Calculated properties

compound & symmetry & case & functional & surface energy per unit area [J m-2] \\
\hline
orthorhombic Ni3Sn2(100) surface & Pnma & thickness t = 7.1 Å & MACE-MPA-0 (machine-learned potential) & 1.3 \\